DFT results

fergusonite TaYO4 [C2/c], Ce-for-Y substitution, substituted fraction x = 1/4
functional: DFT (r2SCAN)
net spin moment of the cell: 1 μB
largest spin moment on one atom: 0.915 μB

orthorhombic Ni3RhSi2 (110) [Pmc2_1], 9.6 Å thick film
functional: hybrid DFT (HSE06)
remark: doubtful: it includes the strain energy of another functional's geometry
surface energy: 2.60 J/m²